Simulation summary

According to LAK on r²SCAN geometries, an O atom (bonded to 2 In and 1 Ga; 2.83 Å from the defect) at an O vacancy holding one H (charge +1; as H on metal; the missing O was bonded to 3 In; nearest metals In at 1.9 Å, In at 2.1 Å, In at 2.1 Å, Zn at 3.2 Å and Zn at 3.4 Å) in low-density amorphous InGaZnO4 (4.75 g/cm³) (remark: such values missed their lab check; a learned potential made the glass) has a NQCC C_Q for ¹⁷O of 2.70 MHz.